Simulation summary

In3Ga2P2As3 in R3m, No. 160 | r2SCAN meta-GGA | formation energy from the elements -0.40 eV per atom
In3Al3N4P2 in P3m1, No. 156 | PET-OMAD-S (machine-learned potential) | formation energy from the elements -0.36 eV per atom
Rb2Cs2PI in R-3m, No. 166 | PET-MAD-S 1.6 (machine-learned potential) | formation energy from the elements -0.82 eV per atom
TaW3CN3 in P3m1, No. 156 | WC (remark: doubtful: it includes the strain energy of another functional's geometry) | formation energy from the elements -0.48 eV per atom
Ti-Ta-Co compound TiTaCo6 in P4/mmm, No. 123 | DFT-LDA (remark: doubtful: it includes the strain energy of another functional's geometry) | formation energy from the elements -0.29 eV per atom
BaCaHf2O6 (barium calcium hafnium oxide) in Amm2, No. 38 | revPBE | formation energy from the elements -3.27 eV per atom
CsLuCl4 (cesium lutetium chloride) in R-3m, No. 166 | SevenNet-l3i5 (machine-learned potential) | formation energy from the elements -2.14 eV per atom
TiNbCSi in R3m, No. 160 | DFT (PBE) (remark: doubtful: it includes the strain energy of another functional's geometry) | formation energy from the elements -0.61 eV per atom